Na$_{2}$AgAuTe$_{2}$ [P$\bar{6}$m2]
functional: r2SCAN
near-Fermi-level density of states (DOS, window half-width ≈ 0.2 eV): 0.025 states/eV per atom

In$_{4}$Al$_{2}$PBi$_{5}$ [P3m1]
functional: PBEsol
Hill shear modulus: 16.82 GPa
Young's modulus (Voigt–Reuss–Hill average): 44.33 GPa
C$_{11}$: 62.79 GPa
C$_{12}$: 30.91 GPa
C$_{13}$: 24.21 GPa
C$_{33}$: 81.10 GPa

VPd$_{7}$ [I4/mmm], +2% uniaxial strain along [110], other dimensions held
functional: HSE06
lowest zone-center optical phonon frequency (negative if imaginary): 48.31 cm^-1

AgBiOSe [P4/nmm]
functional: optB86b-vdW
remark: doubtful: it includes the strain energy of another functional's geometry
E$_{form}$: -0.73 eV atom⁻¹

ordered In₀.₇₅Al₀.₂₅Bi [Pm, No. 6]
functional: WC
calculated band gap E$_{g}$: 0.00 eV

VSeBr [P2$_{1}$/m], at 2 GPa
functional: r²SCAN+D3(BJ)
net magnetization: 0.67 Bohr magnetons per atom

ZrSi$_{4}$C$_{5}$ [I$\bar{4}$]
functional: WC
volume per atom: 11.4 Å³/atom

Mg4SSe3 [Pmmm]
functional: PBEsol
remark: without LO-TO splitting
top zone-centre optical mode: 295 cm^-1